DFT results

GGA-PBE run on gamma′-Fe4C (Pm-3m), spins ferromagnetic finished: DOS within ~0.4 eV of E_F = 0.996 states/eV per atom, spin polarization near E_F = -48.88 %, maximum local spin moment = 3.025 Bohr magnetons
rev-vdW-DF2 run on Sb4PI (P4mm) finished: lattice parameter a = 3.873 Å, mass per unit volume = 5.926 g/cc
PET-OMAD-S (machine-learned potential) run on Pb2SSe (P3m1) finished: formation energy per atom = -0.41 eV/atom
GFN1-xTB (tight binding) run on SiGe7 (Pmm2) (remark: without LO-TO splitting) finished: highest optical phonon frequency at Γ = 310 cm-1
GGA-PBE run on GeSn2N4 (I-42d), at 16 GPa finished: lattice parameter a = 7.123 Å, length of lattice vector c = 6.557 Å, mass per unit volume = 7.309 g/cc, average nearest-neighbour interatomic distance = 1.916 Å, minimum first-shell coordination distance d_min of Sn = 2.066 Å, longest Sn–X distance (X = first-shell neighbor) = 2.120 Å
r²SCAN run on TiSnSi2O8 (P3) finished: calculated band gap = 4.01 eV
LDA run on GaInPSb (P3m1) finished: formation energy per atom = -0.11 eV/atom
PET-OMat-S (machine-learned potential) run on SnSi5 (P3m1) finished: formation energy per atom = 0.11 eV/atom
optB88-vdW run on NiCoF4 (Cmmm) finished: magnetic moment per atom = 0.17 Bohr magnetons per atom
LDA run on Al3PAs2 (P3m1) finished: elastic modulus C13 = 40.04 GPa, elastic modulus C33 = 156.8 GPa, elastic modulus C44 = 39.53 GPa, VRH Poisson's ratio = 0.261, Vickers hardness predicted by an empirical model = 6.774 GPa, longitudinal wave velocity of the polycrystalline aggregate = 6.419 km s⁻¹
GFN1-xTB (tight binding) run on W2S3Se (Pmm2) (remark: without LO-TO splitting) finished: highest optical phonon frequency at Γ = 444 cm-1
GGA-PBE run on InCuSTe (I2_12_12_1) finished: lattice parameter a = 5.917 Å, b-axis lattice constant = 5.954 Å, length of lattice vector c = 11.95 Å, mass per unit volume = 5.333 g/cc, average nearest-neighbour interatomic distance = 2.472 Å, minimum first-shell coordination distance d_min of Te = 2.631 Å